Within rev-vdW-DF2, the deposition of solid Ru from RuO4 vapor with release of 2 O2(g) (remark: this method missed its lab check, putting depositions too far uphill) is found to have an electronic reaction energy of 3.29 eV, a reaction free energy with each gas at 1 bar (200 °C) of 2.51 eV, a reaction free energy with each gas at 1 bar (300 °C) of 2.35 eV and a reaction free energy with each gas at 1 bar (400 °C) of 2.20 eV. Within rev-vdW-DF2, the reaction MoOCl4(g) + Si2H6(g) → Mo(s) + 2 SiCl2(g) + 3 H2(g) + 1/2 O2(g) (remark: this method missed its lab check, putting depositions too far uphill) is found to have an electronic reaction energy of 2.71 eV, a reaction free energy with each gas at 1 bar (200 °C) of 0.32 eV, a reaction free energy with each gas at 1 bar (300 °C) of -0.14 eV and a reaction free energy with each gas at 1 bar (400 °C) of -0.59 eV.